When TmBiTe3 (P21/m, monoclinic) is calculated with r2SCAN+D4 (remark: 4f moments left out), the net moment of a free layer is 0 μB per nm². We ran optB86b-vdW on DyBr2Cl (C2/m, monoclinic) (remark: 4f moments left out) and found that its net moment of a free layer is 0 μB per nm².